Calculated properties

Within RPBE//r²SCAN+rVV10, the reaction Ge-H* + MoO2Cl2 → Ge-MoO2Cl* + HCl (ligand exchange on a hydrogen-ended surface) on H-terminated Ge(111) with one H per top-layer Ge atom (A = 1.25 nm² per surface cell) (remark: not checked against measurements) is found to have an Ea (relative to the adsorbed state) of 1.45 eV, an energy of the transition state above the separated reactants of 1.73 eV, a reverse barrier from the adsorbed products of 0.53 eV and an energetic span of the reaction path, desorption included (largest rise from any state to a later one) of 1.73 eV.

Within r²SCAN ΔSCF, P on Si's site next to S on O's site in α-quartz SiO2 (P3221) (charge +1, atom: O with 1 P at 1.53 Å and 1 Si at 1.69 Å, 1.5 Å from the defect) (remark: such values missed their lab check) is found to have a ΔEB(O 1s) relative to the perfect crystal of 2.27 eV, an initial-state contribution to the O 1s core-level shift relative to the perfect crystal of 2.49 eV and a screening contribution to the O 1s binding-energy shift with respect to the pristine crystal of -0.22 eV.

A Zn atom (bonded to 4 O; 3.55 Å from the defect) at an O vacancy holding one H (charge +1; as H on metal; the missing O was bonded to 3 In and 1 Zn; nearest metals In at 1.8 Å, In at 2.5 Å, In at 2.8 Å, In at 2.9 Å and Zn at 3.0 Å) in amorphous InGaZnO4 of low density (5.53 g/cm³) was studied in HSE06 on r²SCAN geometries (remark: such values missed their lab check; a learned potential made the glass), where its nuclear quadrupole coupling constant C_Q of ⁶⁷Zn equals -22.6 MHz.

Within RPBE//r²SCAN+rVV10, the etch step HCl(g) → Cl (on 1 Hf) + H (on 1 O) (HCl splitting its H-Cl bond, starting over Hf and O) on amorphous HfO2 (6.7 OH/nm²) (surface area of 1.19 nm² per cell) (remark: not checked against measurements; one patch of a glass that a learned potential made) is found to have an adsorption energy before reaction (negative if bound) of -0.03 eV and an E(product) − E(separated reactants) of -0.31 eV.

The reaction HCOOH → O2CH* + H* (by O-H scission) on bare Mo(110) (1.12 nm² cell, gas at 10 Pa) was studied in transition-state theory on rev-vdW-DF2//r²SCAN+rVV10 (remark: this method missed its lab check on sticking probabilities; with estimated vibrations), where its base-10 logarithm of the unimolecular rate constant from the adsorbed state in s⁻¹ at 250 °C equals 9.0.

Within ωB97M-V without VV10//ωB97X-D3(BJ), gaseous SnMe(CF3) (name: methyl(trifluoromethyl)tin) (remark: not checked against measurements) is found to have a static electronic polarizability (αxx + αyy + αzz)/3 of 10.8 Å³.

Within DFT (r2SCAN), substitutional Ta on the B site in c-BN (in the q = +2 charge state) is found to have a Ta–N distance to the 4 nearest N neighbors of 1.86 angstrom and a force constant k of the Ta–N stretch (4 nearest N atoms) of 34.3 eV/Å².

Within B2GP-PLYP-D3(BJ)//ωB97X-D3(BJ), gaseous CF2ICF2I (name: tetrafluoro-1,2-diiodoethane) is found to have a vertical ionisation energy (VIE) of 10.04 eV.

Within RPBE//r²SCAN+rVV10, the reaction CH3* + H* → CH2* + H2(g) (elimination from an adsorbed fragment; the group's H leaves with the other site's H, and its C atom bonds to that site) at two neighbouring top atoms (Si-CH3 and Si-H) on otherwise H-covered 4H-SiC(0001) (0.98 nm² cell) (remark: not checked against measurements) is found to have a reaction barrier of 3.65 eV and a reverse barrier from the adsorbed products of 1.35 eV.

the gas-phase abstraction Ru(EtCp)(dmpd) + OH → Ru(cyclo[C(CH2CH2)CHCHCHCH])(dmpd) + H2O (dmpd: 2,4-dimethylpentadienyl) was studied in ωB97X-D3(BJ), where its doublet TS entropy relative to isolated reactants (T = 298 K, p = 1 bar) equals -152.1 J/(mol K) and its ΔZPE‡ (doublet, relative to separated reactants) equals -5.4 kJ/mol.

A free-standing 1.83 nm thick (111) film of W (Im-3m) (20 atomic layers, 300 K, current along [1-21]) was studied in RPBE on rescaled r²SCAN geometries (remark: not checked against measurements), where its ballistic-limit G/W equals 9.04 G₀/nm, its conductance per unit cross-section in the ballistic limit equals 0.379 ×10¹⁵ S/m², its bulk-normalized ballistic conductance per area equals 0.444 and its fraction of bulk conductivity at the same constant scattering time equals 0.231.

Within rev-vdW-DF2, the reaction Cu(cod)* → Cu(cyclo[CCH2CH2CHCHCH2CH2CH])* + H* on Al-terminated θ-CuAl2(001) (cod: 1,5-cyclooctadiene) (remark: this method missed its lab check) is found to have an activation energy from the adsorbed reactant of 1.08 eV.

Within scalar-relativistic PBE0, the titanium–zirconium neutral-atom pair in isolation (lowest-energy state found, with respect to the isolated atoms) (remark: not checked against measurements) is found to have an energy relative to the separated atoms at R = 0.6 Å of 864.3 eV, an energy relative to the separated atoms at R = 0.7 Å of 516.8 eV, an energy relative to the separated atoms at R = 0.8 Å of 307.5 eV, an energy relative to the separated atoms at R = 0.9 Å of 185.0 eV, an energy relative to the separated atoms at R = 1 Å of 115.4 eV and an energy relative to the separated atoms at R = 1.1 Å of 71.44 eV.

Within r²SCAN+rVV10 on rescaled r²SCAN geometries, B bound to the Co vacancy in CoAl (Pm-3m, no. 221) (remark: not checked against measurements; run without spin, though r2SCAN would give the crystal moments) is found to have a log10 of the vacancy concentration per host atom required to trap 50% of the B at 100 °C of -22.6, a log10 of the vacancy concentration per host atom required to trap 50% of the B at 400 °C of -12.9 and a log10 of the vacancy concentration per host atom required to trap 50% of the B at 800 °C of -8.5.

Within r²SCAN+rVV10, NMe3 adsorbed on bare NiSi(010), in the setting Pnma, whose b is the shortest axis (undissociated, 0.89 molecules/nm²) (remark: the thin slab distorts) is found to have a Q_Bader(adsorbate), net of -0.03 e and a work function change upon adsorption of -1.16 eV.

Within r²SCAN+rVV10, the reaction H(g) + Cl* → HCl(g) (abstraction by a radical) at a surface Ge atom next to Ge on Cl-covered Si(001)-2×1 (2.36 nm² cell) (remark: not checked against measurements) is found to have an adsorption energy before reaction (negative if bound) of -0.07 eV, a reaction energy from separated reactants to separated products of -0.90 eV, a reaction energy from separated reactants to adsorbed products, before desorption of -1.17 eV and a desorption energy of the gaseous product of 0.27 eV.

gaseous HfF3(NCMe) (name: (acetonitrile)trifluorohafnium) was studied in ωB97M-V//ωB97X-D3(BJ) (remark: not checked against measurements), where its adiabatic ionization energy equals 5.78 eV.

Within r²SCAN + Boltzmann transport with a constant mean free path, Hf3Sb (I-4, no. 82) (relaxed using the r2SCAN functional) (remark: this method missed its lab check; so anisotropic that a polycrystal's value can lie far from the mean) is found to have a 295 K ordinary Hall coeff. (low field, B along a, − for electrons, + for holes) of -7.67 ×10⁻¹⁰ m³/C, an ordinary part of the weak-field Hall coefficient at 295 K for H//c (RH < 0 if electron-like) of -6.90 ×10⁻¹⁰ m³/C and a direction-averaged initial slope dρ_H/dB of the ordinary Hall resistivity at 295 K (negative if electron-like) of -7.41 ×10⁻¹⁰ m³/C.

the reaction CH2C(CH2)C(CH)CH* → CH2C(CH2)CCH* + CH* on Ru/Si-terminated CsCl-type RuSi(110) was studied in optB88-vdW//rev-vdW-DF2 (remark: the same calculation in rev-vdW-DF2 missed its lab check; the surface itself rearranges), where its activation energy from the adsorbed reactant equals 1.11 eV.

monoclinic P21/c ZrO2 with 18.8% cation-site La doping and 4.69% of O sites vacant for charge compensation (zero pressure, one Zr26La6O61 SQS) was studied in r²SCAN+rVV10, where its one third of the trace of the static dielectric tensor at fixed strain equals 21.5, its lowest principal static dielectric constant at constant strain equals 19.1, its intermediate principal static dielectric constant (strain-clamped) equals 21.9 and its largest principal static εr at constant strain equals 23.7.

The exchange of a solute Sn atom with a neighboring Al vacancy in Al (Fm-3m, no. 225) (jump vector (0, 0.5, 0.5) in fractional coordinates, jump length 2.83 Å) was studied in RPBE + a wind-force scattering model (remark: the same calculation in r2SCAN missed its lab check), where its electron-wind parameter K = ρZ_wind for I ∥ jump vector, counted negative when the wind drives the atom along the electron flow equals -188 micro-ohm cm.

Within harmonic transition-state theory on RPBE//rev-vdW-DF2, the reaction Al(N(CH3)2)(Cp)* → Al(N(CH3)2)* + (Cp)* on Al/Sc-terminated Al3Sc(111) is found to have a base-10 logarithm of the forward reaction rate constant in s⁻¹ at 200 °C of 7.7, a base-10 logarithm of the forward reaction rate constant in s⁻¹ at 300 °C of 8.5, a base-10 logarithm of the forward reaction rate constant in s⁻¹ at 400 °C of 9.2 and a log10 of the site-normalized backward rate constant in s⁻¹ at unit coverages, 300 °C of 1.6.

Within rev-vdW-DF2, the band of the antisymmetric Si-H stretch of SiH3 bonded to Ge (2 modes per cell) at the reacting site after the step SiH4(g) → SiH3* + H* (at neighbouring atoms of two dimers in one row (bare Ge and bare Ge)) on adsorbate-free Si(001)-(2x1) (in-plane cell area of 2.4 nm²) (remark: the product may have lower forms) is found to have a mean bond length ⟨r⟩ of the stretching bonds of 1.494 angstrom.

The reaction Si-F + HBr → Si-Br + HF of one molecule with one Si-F bond in fluorinated silicate glass (SiOF) containing 7 at.% F (Si36F8O68 cell) (cleavage of one 1.58 Å bond chosen for a low-lying transition state, between an attacked Si bonded to 1 F and 3 O and a leaving F bonded to 1 Si) was studied in rev-vdW-DF2 on r²SCAN+rVV10 geometries (remark: the same calculation in r2SCAN+rVV10 missed its lab check on reaction energies; the glass is a bond-switching model), where its reaction energy ΔE (from the isolated molecule and bare glass, byproduct released as gas, negative if favorable) equals 0.44 eV.

One HF molecule in porous OSG (SiCOH) with CH3/Si = 2/3 (Si27C18O45H54 cell) (lowest-energy solute site in one amorphous cell, centred 2.24 Å from the nearest atom of the solute-free host, minimum solute–host separation r(H–O) = 1.64 Å) was studied in rev-vdW-DF2 on r²SCAN+rVV10 geometries (remark: not checked against measurements; the glass is a bond-switching model), where its insertion energy (from the gas phase, negative when bound) equals -0.48 eV.

Within ωB97M(2)//PBE0-D3(BJ), the gas-phase reaction Mo(NtBu)2(StBu)2 + H2 → Mo(NtBu)2H(StBu) + tBuSH (remark: not checked against measurements) is found to have a one-step barrier height in enthalpy at 298 K with respect to the free reactants of 132.6 kJ/mol.

Within TASK on r²SCAN geometries, SnO2 (P42/mnm) with Ta on 2.08% of the Sn sites (5.7×10²⁰ cm⁻³) (periodic array of neutral dopants, at the undoped r2SCAN lattice, no spin-orbit coupling) (remark: not checked against measurements) is found to have a dopant-induced VB edge shift (host-core reference) of -0.021 eV, a Bloch character retained by the valence band edge of 98 %, a Ta character of the VBM of 0.0 %, a change in CBM energy due to doping, with the host atom cores as reference of 0.026 eV, a remaining spectral weight at the bottom of the conduction band of 99 % and an atom-projected weight of Ta at the conduction band edge EC of 0.6 %.

Within hybrid DFT (HSE06), a vacancy on the As sublattice in zinc-blende GaAs (charge 0, spin 1/2, about Cs symmetry, nucleus: As with 4 Ga at 2.45 to 2.46 Å, 6.28 Å from the atom with the most spin, mean of 2 alike) (remark: this charge is never the stable one; the isotropic part lacks core polarization; in a test radical the isotropic part was over 25% off the all-electron value) is found to have an isotropic hyperfine coupling to arsenic-75 of 57.3 MHz and a ⁷⁵As dipolar hyperfine coupling A_dip (A∥ = A_iso + 2A_dip) of 4.95 MHz.

Within transition-state theory on r²SCAN+rVV10, FC6H4NH2 adsorbed on bare ruthenium(0001) (A = 1.01 nm² per cell) is found to have an activation energy of non-dissociative desorption at 250 °C (Arrhenius) of 3.34 eV, a log10 of the pre-exponential factor for molecular desorption in s⁻¹ at 250 °C of 19.1, a log10 of the rate constant for non-dissociative desorption in s⁻¹ at 150 °C of -20.7, a log10 of the rate constant for non-dissociative desorption in s⁻¹ at 250 °C of -13.1, a log10 of the rate constant for non-dissociative desorption in s⁻¹ at 350 °C of -7.9 and a log10 of the rate constant for non-dissociative desorption in s⁻¹ at 450 °C of -4.3.

the aqueous cleavage of the Si-O bond of Si(OH)3-OSi(OH)3 (a cluster model of SiO2) by H3PO4 (3 further explicit waters, etchant at 1 mol/L, associative path) was studied in ωB97M-V/C-PCM//B3LYP-D4 (remark: this method missed its lab check), where its largest free energy barrier at 25 °C measured from the reactants or any preceding minimum equals 69.2 kJ/mol and its log10 of the reaction rate per bond in 1/s from the Eyring equation at 25 °C with 1 M etchant equals 0.7.

gaseous HfOF (name: fluorooxohafnium) was studied in B2GP-PLYP-D3(BJ)//ωB97X-D3(BJ) (remark: not checked against measurements), where its vertical ionisation energy (VIE) equals 7.86 eV, its adiabatic ionization energy equals 7.79 eV, its vertical EA equals 1.77 eV, its adiabatic electron affinity (EA_a) equals 1.82 eV and its VDE of the anion equals 1.87 eV.

single Rh atom on suspended 1H-MoS2 monolayer with a 21.8° 5-7 tilt grain boundary having Mo-Mo bonds was studied in RPBE on r²SCAN+rVV10 geometries (remark: the same calculation in r2SCAN+rVV10 missed its lab check), where its −ΔE_ads at the most stable site, relative to the free atom equals 4.14 eV, its ΔETS for atom permeation, referenced to the gas-phase atom equals -2.54 eV, its relative energy of the deepest site (zero: adatom on pristine sheet) equals -1.79 eV and its energy relative to an adatom on the pristine sheet at the transition state for passing through equals -0.19 eV.